Calculated properties

compound  space group  theory  superconducting Tc at mu* = 0.10 in the absence of 4f moments [K]  superconducting Tc at mu* = 0.16 in the absence of 4f moments [K]
HoNi4As2  P42/mnm  r2SCAN  0.00  0.00
neodymium copper antimonide NdCuSb2  P4/nmm  r2SCAN  0.59  0.11
ErGa6 intermetallic  P4/nbm  r2SCAN  1.7  0.69
neodymium rhodium silicide NdRhSi3  I4mm  r2SCAN  2.8  0.89
TbZnSn intermetallic  P63/mmc  r2SCAN  0.00  0.00
PrAu3Al7 intermetallic  R-3c  r2SCAN  0.00  0.00
DyPt4In4 intermetallic  P63/mmc  r2SCAN  0.10  0.00
TmCuAl intermetallic  P-62m  r2SCAN  0.55  0.00
HoAuIn intermetallic  P-62m  r2SCAN  0.00  0.00
holmium tritelluride  Cmcm  r2SCAN  2.5  1.1
neodymium nickel carbide NdNiC2  Amm2  r2SCAN  7.6  3.4
SmRhZn intermetallic  Pnma  r2SCAN  0.48  0.00
erbium silicide Er5Si3  P63/mcm  r2SCAN  0.00  0.00
NdRuSi2  P21/m  r2SCAN  2.0  0.54
inverse perovskite InNd3N  -  r2SCAN  0.00  0.00
SmCuCd  P-62m  r2SCAN  1.3  0.39